Simulation summary

Task: estimate the DFT-PBE result for Sr4HfZr3O12 in P4/m.
Answer: excess enthalpy over a mechanical mixture of I4/mcm SrHfO3 and I4/mcm SrZrO3 0.100 meV atom⁻¹